First-principles data

Task: estimate the r²SCAN result for Eu2YbCoC4 (space group C2/m, #12).
Answer: magnitude of the Eu spin magnetic moment with spin-orbit coupling 6.59 μ_B, magnitude of the Yb spin magnetic moment with spin-orbit coupling 0.19 μ_B and magnitude of the Co spin magnetic moment with spin-orbit coupling 0.58 μ_B